| Formula | System | Method | Remark | Result |
|---|---|---|---|---|
| amorphous InGaZnO₄ generated with a cooling rate of 270 K/ps | O atom (bonded to 1 In and 2 Ga; 2.51 Å from the defect) at an O vacancy holding one H (charge -1; as H on metal; the missing O was bonded to 2 In, 1 Ga and 1 Zn; nearest metals Zn at 1.8 Å, In at 1.8 Å, Ga at 1.9 Å, In at 2.7 Å and Ga at 3.3 Å) | LAK on r2SCAN geometries | such values missed their lab check; a learned potential made the glass; it may ionize in a larger cell; metals trap two of the electrons, and in HSE06 such forms are almost never as stable as charge +1; includes a lasting rearrangement of the glass; the sign means little, as η is near 1 | C_Q(¹⁷O) -4.53 MHz |
| gas-phase dissociation SnMe(OH)⁻ → Sn(OH)⁻ + CH3 | - | ωB97M-V//ωB97X-D3(BJ) | not checked against measurements | dissociation energy at 0 K 2.26 eV |
| gaseous SbMe2(iBu) | - | PBE0-D3(BJ) | - | shortest Sb-C distance, centre to ligand 2.157 Å; longest Sb–C distance from central atom to ligand 2.169 Å; intrinsic atomic orbital (IAO) charge of the central Sb atom 0.71 e; QTAIM charge on the central Sb 1.06 e |
| gaseous YHCl2⁻ | doublet, anion of: dichlorohydridoyttrium | ωB97X-D3(BJ) | - | ZPVE 0.164 eV |